Computed values

| formula | space group | case | theory | remark | cleavage energy Ecl [J m⁻²] |
|---|---|---|---|---|---|
| GaSeF | Pnnm | 2D slab, 2L | rev-vdW-DF2 | - | 0.3 |
| HgCa2I4 | R-3m | 2D slab, 2L | rVV10 | - | 0.2 |
| Sn2HfS4Se2 | C2/m | 2D slab, 2L | r2SCAN+D3(BJ) | - | 0.3 |
| InAuTe2 | Pccm | 2D slab, 4L | r2SCAN+D3(BJ) | - | 0.3 |
| HPbOI | C2/m | 2D slab, 3L | r2SCAN+rVV10 | - | 0.5 |
| BiScTe3 | R3m | sheet, 2 layers | DFT-LDA | doubtful | 0.5 |
| SnHf3S8 | P2/m | 2D slab, 2L | r2SCAN+D3(BJ) | - | 0.3 |
| CoSBr | C2/m | 2D slab, 2L | r2SCAN+rVV10 | - | 0.3 |
| Mn2GeBr6 | C2/m | sheet, 1 layer | rVV10 | - | 0.3 |
| HfS2 | R-3m | 2D slab, thickness 1 layer | optB88-vdW | - | 0.4 |
| Sb2SeTe2 | P-1 | sheet, 2 layers | HSE06+D3 | - | 0.3 |
| Te2As2Se | R-3m | 2D slab, 2L | HSE06+D3 | - | 0.3 |